According to TPSS, marcasite RuP2 (uniaxial [100] strain of +3%, laterally clamped) has a hole effective mass (harmonic mean over directions) of 0.254 m_e.
According to DFT (LDA), ordered NiCl1.5Br0.5 (No. 12) (+2% (001) biaxial strain) has a hole effective mass (harmonic mean over directions) of 1.107 m_e and a maximum site-projected spin moment of 1.403 μB.
At the DFT (PBEsol) level, Ca2H3PO6 (P-62m) (+2.4% uniaxial strain along [0001]) (remark: doubtful) shows a hole effective mass (harmonic mean over directions) of 1.412 m_e.
At the DFT (PBE) level, a 2D form of Sn3S4Se2 (+1% in-plane biaxial strain) shows a hole effective mass (harmonic mean over directions) of 0.473 m_e.